With r²SCAN+rVV10, we obtain for K2Ag (P-3m1) a ρ$_{calc}$ of 2.00 g/cm^3, a cohesive energy E$_{c}$ of 1.47 eV atom⁻¹ and a DOS(E$_{F}$) of 0.606 per eV per atom.
With r2SCAN meta-GGA, we obtain for GaTa$_{3}$Se$_{6}$ (P6$_{3}$22) a ρ$_{calc}$ of 7.47 g/cm^3, an E$_{compound}$ − E$_{competing}$ phases of 33 meV per atom, a cohesive energy E$_{c}$ of 5.02 eV atom⁻¹ and a DOS(E$_{F}$) of 0.47 per eV per atom.
Calculations on Hf$_{2}$In$_{2}$N (R-3m) with r2SCAN meta-GGA yield a ρ$_{calc}$ of 10.64 g/cm^3, an E$_{compound}$ − E$_{competing}$ phases of 39 meV per atom, a cohesive energy E$_{c}$ of 5.36 eV atom⁻¹ and a DOS(E$_{F}$) of 0.41 per eV per atom.
With r²SCAN+rVV10, we obtain for ordered Mg$_{0.75}$Hg$_{0.25}$Te$_{2}$ (R-3) a ρ$_{calc}$ of 6.04 g/cm^3, an E$_{compound}$ − E$_{competing}$ phases of 26 meV per atom and a cohesive energy E$_{c}$ of 2.72 eV atom⁻¹.